Calculated properties

r²SCAN predicts that Cu₄PdSr₂Sb₃ (P4̄m2) has an interband contribution to ε2 at 3 eV of 12 and an interband contribution to ε2 at 5 eV of 7.1. r²SCAN gives InLaBa (P4/nmm) an interband contribution to ε2 at 0.5 eV of 25, an interband contribution to ε2 at 0.75 eV of 24, an interband contribution to ε2 at 1 eV of 28, an interband contribution to ε2 at 1.25 eV of 26, an interband contribution to ε2 at 1.5 eV of 20 and an interband contribution to ε2 at 2 eV of 15.